Computed values

Task: estimate the r²SCAN result for Cs5K3S2Se2 (Cm) (+1.2% uniaxial strain along [100]) (remark: without LO-TO splitting).
Answer: ω_max(Γ) 174 cm⁻¹

Q: What does PBEsol give for CSi5 (C2/m) (remark: without LO-TO splitting)?
A: The ω_max(Γ) is 745 cm⁻¹.